- Ca2Ir3O8 (space group C2/m): r²SCAN shear modulus G 44 GPa, elastic modulus 119 GPa